Computed values

- amorphous InGaZnO4, O atom (bonded to 3 In and 1 Ga; 3.19 Å from the defect) at interstitial H (charge +1; as a hydroxyl; nearest metals Zn at 2.3 Å, Zn at 2.3 Å, Zn at 2.5 Å, In at 2.6 Å and Ga at 2.9 Å): r2SCAN (remark: not checked against measurements; a learned potential made the glass; without the cell's charged background, about 0.2 eV higher per unit of positive charge; with the core hole its sign may differ) initial-state chemical shift of the O 1s binding energy from its mean in the defect-free film 0.32 eV, change in the atom's initial-state O 1s binding energy on introducing the defect 0.07 eV